{"compound": "magnesium- and zirconium-codoped wurtzite Al0.75Sc0.25N, with 4.17% and 4.17% of cation sites occupied, respectively", "system": "fully relaxed, one Al32Sc12Zr2Mg2N48 SQS, lowest unconstrained polarization switching pathway found for 48 f.u.", "method": "DFT-PBEsol", "remark": "not checked against measurements", "ferroelectric switching energy barrier [meV per formula unit]": 61.7}